| crystal | system | theory | remark | oxygen-17 quadrupolar coupling C_Q [MHz] |
|---|---|---|---|---|
| amorphous indium zinc oxide with an atomic In:Zn ratio of 1:1 | O atom (bonded to 2 In and 2 Zn; 3.06 Å from the defect) at an O vacancy (charge +2; the missing O was bonded to 4 In; nearest metals In at 2.1 Å, In at 2.3 Å, In at 2.3 Å, In at 2.6 Å and Zn at 3.0 Å) | HSE06 on r²SCAN geometries | such values missed their lab check; a learned potential made the glass | 3.21 |